First-principles data

| Formula | System | Theory | Remark | Result |
|---|---|---|---|---|
| reaction [VO(O₂)(H₂O)₄]⁺ + H₂O₂ ⇌ [VO(H₂O₂)(O₂)(H₂O)₃]⁺ + H₂O in aqueous solution | ligand, in any protonation state: peroxide | ωB97M-V/C-PCM//B3LYP-D4 with no outer waters | not checked against measurements, and ωB97M-V/SMD's mean absolute error on binding constants is 8.1 log units | log10 of the equilibrium constant at 25 °C -4.7 |
| the aqueous equilibrium [SbF(OH)3]⁻ + HF ⇌ [SbF2(OH)2]⁻ + H2O | - | ωB97M-V/C-PCM//B3LYP-D4 with no outer waters | not checked against measurements, and ωB97M-V/SMD's mean absolute error on binding constants is 8.1 log units | log10 of the equilibrium constant at 25 °C 10.0 |
| aqueous complexation reaction [TiO(H₂O)₅]2+ + C₂H₅NO₂ = [TiO(C₂H₅NO₂)(H₂O)₄]2+ + H₂O | ligand, in any protonation state: glycinate | PBE0-D3(BJ)/SMD//B3LYP-D4 with 12 explicit outer waters | not checked against measurements, and ωB97M-V/SMD's mean absolute error on binding constants is 1.8 log units | log10 of the equilibrium constant at 25 °C 2.1 |
| the aqueous equilibrium [WOF3(OH)(H2O)] + HF ⇌ [WOF4(H2O)] + H2O | - | r²SCAN-D4/SMD//B3LYP-D4 with no outer waters | not checked against measurements, and ωB97M-V/SMD's mean absolute error on binding constants is 8.1 log units | log10 of the equilibrium constant at 25 °C 2.3 |
| formation of [VO₂(C₄H₄O₆)(H₂O)]⁻ and H₂O from [VO₂(OH)₂]⁻ and C₄H₆O₆ in aqueous media | ligand, in any protonation state: L-tartrate | r²SCAN-D4/SMD//B3LYP-D4 with no outer waters | not checked against measurements, and ωB97M-V/SMD's mean absolute error on binding constants is 8.1 log units | log10 of the equilibrium constant at 25 °C 2.5 |
| formation of [Si(C₄H₄O₆)(OH)₃]⁻ and H₂O from [SiO(OH)₃]⁻ and C₄H₆O₆ in aqueous media | ligand, in any protonation state: L-tartrate | ωB97M-V/SMD//B3LYP-D4 with 12 explicit outer waters plus a DLPNO-CCSD(T) correction found without them | not checked against measurements, and ωB97M-V/SMD's mean absolute error on binding constants is 1.8 log units | log10 of the equilibrium constant at 25 °C 5.8 |
| formation of [Ge(C₄H₄O₆)(OH)₃(H₂O)]⁻ and H₂O from [Ge(OH)₅]⁻ and C₄H₆O₆ in aqueous media | ligand, in any protonation state: L-tartrate | PBE0-D3(BJ)/SMD//B3LYP-D4 with 12 explicit outer waters | not checked against measurements, and ωB97M-V/SMD's mean absolute error on binding constants is 1.8 log units | log10 of the equilibrium constant at 25 °C 12.0 |
| solution-phase reaction HF + [GeF₄(OH)₂]²⁻ → H₂O + [GeF₅(OH)]²⁻ (solvent: water) | - | LC-ωPBE-D3(BJ)/SMD//B3LYP-D4 with no outer waters | not checked against measurements, and ωB97M-V/SMD's mean absolute error on binding constants is 8.1 log units | log10 of the equilibrium constant at 25 °C 9.7 |
| association equilibrium [MoO₂F₄]²⁻ + HF ⇄ [MoOF₅(OH)]²⁻ in aqueous medium | - | ωB97M-V/SMD//B3LYP-D4 with 12 explicit outer waters | not checked against measurements, and ωB97M-V/SMD's mean absolute error on binding constants is 1.8 log units | log10 of the equilibrium constant at 25 °C -16.8; standard Gibbs energy of reaction at 25 °C 96.1 kJ/mol |
| substitution step from [Sb(OH)₃] + C₂H₈O₇P₂ to [Sb(C₂H₆O₇P₂)(OH)(H₂O)] + H₂O in water | ligand, in any protonation state: 1-hydroxyethane-1,1-diphosphonate | r²SCAN-D4/SMD//B3LYP-D4 with no outer waters | not checked against measurements, and ωB97M-V/SMD's mean absolute error on binding constants is 8.1 log units | log10 of the equilibrium constant at 25 °C 6.2 |
| the aqueous equilibrium [NbO(OH)4(H2O)]⁻ + HF ⇌ [NbOF(OH)3(H2O)]⁻ + H2O | - | ωB97M-V/SMD//B3LYP-D4 with 12 explicit outer waters plus a DLPNO-CCSD(T) correction found without them | not checked against measurements, and ωB97M-V/SMD's mean absolute error on binding constants is 1.8 log units | log10 of the equilibrium constant at 25 °C 5.4 |
| the aqueous equilibrium [VOF3(H2O)2] + HF ⇌ [VOF3(HF)(H2O)] + H2O | - | ωB97M-V/SMD//B3LYP-D4 with no outer waters | not checked against measurements, and ωB97M-V/SMD's mean absolute error on binding constants is 8.1 log units | log10 of the equilibrium constant at 25 °C -3.0; standard Gibbs energy of reaction at 25 °C 16.9 kJ/mol |
| ligand exchange [Zr(OH)₄(H₂O)₂] + C₄H₆O₆ → [Zr(C₄H₃O₆)(OH)(H₂O)₃] + 2 H₂O in water | ligand, in any protonation state: L-tartrate | ωB97M-V/SMD//B3LYP-D4 with no outer waters | not checked against measurements, and ωB97M-V/SMD's mean absolute error on binding constants is 8.1 log units | log10 of the equilibrium constant at 25 °C 11.7; standard Gibbs energy of reaction at 25 °C -66.6 kJ/mol |
| aqueous equilibrium [MoO3(OH)]⁻ + C6H6O2 ⇌ [MoO2(C6H4O2)(OH)(H2O)]⁻ | ligand, in any protonation state: catecholate | PBE0-D3(BJ)/SMD//B3LYP-D4 with 12 explicit outer waters | not checked against measurements, and ωB97M-V/SMD's mean absolute error on binding constants is 1.8 log units | log10 of the equilibrium constant at 25 °C -2.0 |
| formation of [TeO(HO₂)₃(OH)₂]⁻ and H₂O from [TeO(HO₂)₂(OH)₃]⁻ and H₂O₂ in aqueous media | ligand, in any protonation state: peroxide | r²SCAN-D4/SMD//B3LYP-D4 with no outer waters | not checked against measurements, and ωB97M-V/SMD's mean absolute error on binding constants is 8.1 log units | log10 of the equilibrium constant at 25 °C -1.2 |
| the aqueous equilibrium [SbCl3(OH)]⁻ + Cl⁻ + H⁺ ⇌ [SbCl4(H2O)]⁻ | - | r²SCAN-D4/SMD//B3LYP-D4 with 12 explicit outer waters | not checked against measurements, and ωB97M-V/SMD's mean absolute error on binding constants is 1.8 log units | log10 of the equilibrium constant at 25 °C -4.6 |